PBEsol + Boltzmann transport with a constant mean free path gives ZrIr in Cmcm (r2SCAN structure, axes a < c < b) (remark: the same calculation in r2SCAN missed its lab check; a component's sign depends on the scattering that is assumed; so anisotropic that a polycrystal's value can lie far from the mean) an ordinary weak-field Hall coefficient at 295 K (negative if electron-like) (field along a) of 8.54 ×10⁻¹⁰ m³/C, an ordinary weak-field Hall coefficient at 295 K (negative if electron-like) (field along b) of 0.874 ×10⁻¹⁰ m³/C, an ordinary weak-field Hall coefficient at 295 K (negative if electron-like) (field along c) of 4.27 ×10⁻¹⁰ m³/C and an ordinary weak-field Hall coefficient at 295 K (negative if electron-like) (averaged over directions) of 4.56 ×10⁻¹⁰ m³/C.
DFT-HSE06 predicts that a missing S atom (v_S) in cubic ZnS (in its lowest form at each charge) (remark: not checked against measurements) has a transition level above valence band (+2/0) of 1.81 eV, a pressure coefficient of the transition level's height above the valence band (+2/0) of -125 meV/GPa and a pressure coefficient of the transition level's depth below the conduction band (+2/0) of 188 meV/GPa.